{"compound": "bare Cu(111) slab", "system": "reaction [C6H6N]* + Ru(EtCp)(dmpd) → dmpd* + [C6H6N]Ru(EtCp) (Ru(EtCp)(dmpd) = (2,4-dimethylpentadienyl)(ethylcyclopentadienyl)ruthenium) at a full inhibitor layer of aniline (bound by aniline → C6H6N* + ½ H2; 5.4 per nm²), 1.48 nm² of surface per supercell", "method": "r2SCAN+rVV10", "remark": "not checked against measurements; a surface atom is drawn up, over an unknown barrier; from a constrained structure, not a true saddle", "ΔE‡ relative to the separated reactants [eV]": 3.67, "activation barrier from the adsorbed state [eV]": 4.19}